Computed values

With r2SCAN, we obtain for the (010) surface of Na2TlAs [P21/m] (11.3 Å film) an ionisation energy of 3.48 eV.
Calculations on a sheet of SbAt3 [R-3] (2 layers) with v2-sregTM yield an ionisation energy of 5.78 eV.